Calculated properties

Formula	Symmetry	Theory	Remark	Mixing energy relative to ScTaO4 and ScNbO4 in the P21/c structure [meV per atom]
triclinic NbO8Sc2Ta	P-1	SevenNet-0+D3(BJ) (machine-learned potential)	doubtful: the cell and its end members may not have kept one structure	-0.512